{"compound": "bare Si(100), with buckled dimers (p(2×2))", "system": "band of the Si-Cl stretch of Cl bonded to Si (one mode per cell) at the reacting site before the step HfCl3* → HfCl2* + Cl* (earlier: HfCl4 dissociates at its bond to Cl), 1.2 nm² cell", "method": "PBEsol", "remark": "not checked against measurements; rough, from few k-points", "infrared band strength per cell, summed over the two in-plane axes [km/mol]": 37}
{"compound": "SiO2(101) (α-cristobalite, 4.9 single silanols/nm²)", "system": "band of the O-H stretch of OH bonded to Si (the lower in wavenumber of 2 such; one mode per cell) at the reacting site after the step O-SiMe3* + Al2Me6 → O-Al2Me5* + SiMe4 (earlier: SiMe3(NMe2) binds at O-H and loses NMe2 as HNMe2), 1.6 nm² cell", "method": "PBEsol", "remark": "not checked against measurements; the product may have lower forms", "integrated IR absorption intensity per cell, polarised along the surface normal [km/mol]": 21}